{"formula": "BiF3", "sg": "Pm-3m", "xc": "DFT-r2SCAN", "hole conductivity effective mass (directional harmonic mean) [mₑ]": 0.283, "Voigt–Reuss–Hill shear modulus [GPa]": 24.86, "Young's modulus (Voigt–Reuss–Hill average) [GPa]": 67.26, "elastic tensor component C11 [GPa]": 195.8, "elastic tensor component C12 [GPa]": 16.26}
{"formula": "Zn3SeTe2", "sg": "P3m1", "xc": "DFT-PBEsol", "hole conductivity effective mass (directional harmonic mean) [mₑ]": 0.227}
{"formula": "Ba2ZrSnO6", "sg": "P4/mmm", "case": "-1.2% biaxial strain in the (001) plane", "xc": "DFT-PBEsol", "remark": "doubtful", "hole conductivity effective mass (directional harmonic mean) [mₑ]": 1.378}
{"formula": "KCaCO3F", "sg": "P-6m2", "xc": "DFT-PBE", "remark": "doubtful", "hole conductivity effective mass (directional harmonic mean) [mₑ]": 1.593}
{"formula": "ordered MoS1.5Se0.5", "sg": "C2/m", "case": "(100) in-plane biaxial strain of +1.6%", "xc": "DFT (LDA)", "hole conductivity effective mass (directional harmonic mean) [mₑ]": 0.685}
{"formula": "ilmenite-type NaNbO3", "sg": "R-3", "xc": "DFT (LDA)", "remark": "doubtful", "hole conductivity effective mass (directional harmonic mean) [mₑ]": 2.595}
{"formula": "In2GaAl3N6", "sg": "Cm", "case": "(001) in-plane biaxial strain of +1.5%", "xc": "DFT-PBEsol", "remark": "doubtful", "hole conductivity effective mass (directional harmonic mean) [mₑ]": 1.487}
{"formula": "KNa4AgSb2", "sg": "R-3m", "xc": "DFT-r2SCAN", "hole conductivity effective mass (directional harmonic mean) [mₑ]": 0.427}
{"formula": "HfZrGe2O8", "sg": "I-4", "case": "+2% biaxial strain in the (100) plane", "xc": "DFT-PBE", "hole conductivity effective mass (directional harmonic mean) [mₑ]": 1.358, "E_strain [meV per atom]": 8.425, "average in-plane stress (σ_xx + σ_yy)/2 (tensile > 0) [GPa]": 6.428}
{"formula": "MgSnS2", "sg": "P4/nmm", "case": "at 4 GPa", "xc": "optB88-vdW", "hole conductivity effective mass (directional harmonic mean) [mₑ]": 0.784}
{"formula": "SrMg2N2", "sg": "P4mm", "xc": "WC", "remark": "doubtful", "hole conductivity effective mass (directional harmonic mean) [mₑ]": 1.214}
{"formula": "KScPBr", "sg": "R3m", "xc": "DFT-PBE", "remark": "doubtful", "hole conductivity effective mass (directional harmonic mean) [mₑ]": 1.687}
{"formula": "InBN2", "sg": "R3m", "case": "at p = 5 GPa", "xc": "AM05", "hole conductivity effective mass (directional harmonic mean) [mₑ]": 0.364}
{"formula": "YLuAl2O6", "sg": "P-3m1", "xc": "DFT-PBE", "hole conductivity effective mass (directional harmonic mean) [mₑ]": 1.191}
{"formula": "Mg2TiSiO6", "sg": "R3", "case": "ε_[0001] = -1.2%, uniaxial", "xc": "DFT-PBEsol", "remark": "doubtful", "hole conductivity effective mass (directional harmonic mean) [mₑ]": 2.157}
{"formula": "ordered InSe0.75S0.25", "sg": "P3m1", "case": "(0001) in-plane biaxial strain of -0.75%", "xc": "PBE+D3(BJ)", "hole conductivity effective mass (directional harmonic mean) [mₑ]": 0.189, "E_strain [meV per atom]": 1.072, "average in-plane stress (σ_xx + σ_yy)/2 (tensile > 0) [GPa]": -0.613}